Computed values

According to r2SCAN+rVV10, Pb2MgI6 (space group P-31m) (remark: doubtful: it includes the strain energy of another functional's geometry) has a formation energy of -1.15 eV per atom.
At the PET-OMAD-S (machine-learned potential) level, AlN (under biaxial strain of -0.75% in the (11-20) plane) shows a κl,avg (300 K) of 326.5 W m-1 K-1, a κph(300 K) perpendicular to the c axis of 334.3 W m-1 K-1, a c-axis lattice thermal conductivity at 300 K of 311.1 W m-1 K-1 and an average lattice thermal conductivity of the isotopically pure crystal at 300 K of 327.0 W m-1 K-1. In experiments on unstrained AlN (P63mc), the thermal conductivity is 170 W/(m K) (manufacturer's data). In experiments on unstrained AlN (wurtzite, P63mc), the thermal conductivity is 260 W/(m K) and the thermal conductivity is 2.85 W/(cm K) (300 K, highest measured value).
At the HSE06+D3(BJ) level, CuF3 (space group C2/m) (-2.4% biaxial strain in the (001) plane) shows a frequency of the lowest Γ-point optical mode (negative values denote imaginary frequencies) of 174.5 cm⁻¹.
At the BEEF-vdW level, Zn2STe (space group P3m1) (+2.4% biaxial strain in the (11-20) plane) (remark: doubtful: the gap is so narrow that the bands may be crossed or inverted) shows a calculated bandgap of 0.03 eV. When unstrained ZnS0.5Te0.5 (alloy) is measured, the band gap is 2.36 eV.